DFT results

Calculations on monoclinic Co$_{2}$(OH)$_{3}$Br (C2/m) (T = 300 K) with r²SCAN+U yield an anharmonic phonon line width in % of frequency (heat-capacity-weighted average) of 2.5.